r2SCAN+SOC gives ordered EuI<sub>0.5</sub>Br<sub>1.5</sub> (space group P6<sub>3</sub>mc) an orbital moment per I atom (M ∥ c) of 0.004 Bohr magnetons and an orbital contribution to the I magnetic moment with spins oriented along the a axis of 0.004 Bohr magnetons. r2SCAN+SOC gives W<sub>2</sub>CrRh<sub>9</sub> (space group P4/mmm) an orbital moment per Cr atom (M ∥ c) of 0.026 Bohr magnetons and an orbital contribution to the Cr magnetic moment with spins oriented along the a axis of 0.020 Bohr magnetons. r2SCAN+SOC predicts that Ti<sub>5</sub>Co (space group P6<sub>3</sub>/mmc) has an orbital moment per Co atom (M ∥ c) of 0.025 Bohr magnetons and an orbital contribution to the Co magnetic moment with spins oriented along the a axis of 0.015 Bohr magnetons. r2SCAN+SOC predicts that BaFeRuP2 (space group I-4m2) has an orbital moment μ<sub>L</sub> of Fe with magnetisation parallel to [1 −1 0] of 0.062 Bohr magnetons and an orbital moment μ<sub>L</sub> of Fe with magnetisation parallel to [110] of 0.062 Bohr magnetons. r2SCAN+SOC gives C<sub>2</sub>H<sub>12</sub>FeN<sub>10</sub>O<sub>6</sub> (space group P-1) an orbital moment of Fe with magnetisation in the [1 −0.29 −0.08] direction of 0.038 Bohr magnetons and an orbital moment of Fe with magnetisation in the [0.13 1 −0.89] direction of 0.032 Bohr magnetons. r2SCAN+SOC gives Zr<sub>2</sub>CoNi<sub>3</sub>Si<sub>4</sub> (space group P-4m2) an orbital contribution to the Co magnetic moment with spins oriented along the a axis of 0.037 Bohr magnetons. r2SCAN+SOC gives MnRu5 (space group P-62m) an orbital moment per Mn atom (M ∥ c) of 0.032 Bohr magnetons. r2SCAN+SOC predicts that Fe<sub>2</sub>Zn (space group P-3m1) has an orbital moment per Fe atom (M ∥ c) of 0.048 Bohr magnetons and an orbital contribution to the Fe magnetic moment with spins oriented along the a axis of 0.046 Bohr magnetons.